Simulation summary

KGeP (P63mc) by PET-OMAD-S (machine-learned potential) -> volume 24.6 Å³ per atom
Hf4CuGa (I422) by HSE06 -> volume 19.3 Å³ per atom
ordered W0.5Mo0.5GeSi (Amm2) by r²SCAN+SOC -> density of states within about 0.2 eV of the Fermi level 0.096 states/eV per atom
α-Bi2SeO5 (Aem2), +0.8% biaxial strain in the (100) plane by r²SCAN+D3(BJ) (remark: without LO-TO splitting) -> highest zone-center phonon 817 cm⁻¹
manganese aluminum (MnAl) (Pm-3m) by PBEsol+DMFT -> largest lasting moment of a d shell in the paramagnet 2.449 μB, largest instantaneous moment of a d shell 2.892 μB
ScGeSe3 (Cmc21), -0.5% biaxial strain in the (010) plane by r2SCAN -> density of states within about 0.2 eV of the Fermi level 0.230 states/eV per atom
ZrAgNi4 (F-43m) by vdW-DF-C09 -> calculated band gap 0.00 eV
FeMn4 (I4/m), at 4 GPa by PBEsol -> lattice constant a 5.513 Å, lattice constant c 3.411 Å, density 8.827 g/cm³, mean distance to the nearest neighbour 2.414 Å, shortest distance from Mn to its first shell of neighbours 2.407 Å, longest distance from Mn to its first shell of neighbours 2.489 Å
Pb3SnS4 (R-3m) by r2SCAN (remark: without LO-TO splitting) -> highest zone-center phonon 237 cm⁻¹
ScTi2Fe3 (P4/mmm) by PBEsol -> volume 13.0 Å³ per atom
CaY2Cu2Au (I4mm) by MACE-MPA-0 (machine-learned potential) -> lowest optical phonon at the zone centre (negative if imaginary) 31.47 cm⁻¹
ordered Mg0.4Hg0.6Se0.2Te0.8 (R3m) by vdW-DF-cx -> volume 32.8 Å³ per atom
SnPtS2Se2 (C2/m), +1.6% uniaxial strain along [001], other dimensions held by PBE0 -> calculated smallest direct gap 2.273 eV
MgAuF4 (P21/c) by PBEsol -> formation energy -2.07 eV per atom
Ta3B2 (P4/mbm) by PBEsol -> volume 12.4 Å³ per atom
Nb2Co (I4/mmm) by LAK -> volume 17.0 Å³ per atom